GeCSi₆ (R3, no. 146) | LAK (remark: doubtful: it includes the strain energy of another functional's geometry) | energy of mixing ΔE_mix (reference states: GeSi₃ and CSi₃, both in space group R3̄): 157.2 meV/atom